Computed values

## wurtzite CoO(0001) with 5.7 bridging OH per nm² (a model of cobalt's native oxide), reaction MoCl5 → MoCl4* + Cl* at a full inhibitor layer of acetylacetone (enol) (bound by Hacac + OH* → C5H7O2* + H2O; 2.8 per nm²), less one molecule per cell,, 1.40 nm² cell
rev-vdW-DF2//r²SCAN+rVV10 results
remark: not checked against measurements; this method nearly closes the oxide's gap
ΔE‡ relative to the separated reactants: -3.15 eV
transition-state destabilization by the inhibitor (positive if raised), inhibited minus uninhibited surface at their respective best sites: 0.58 eV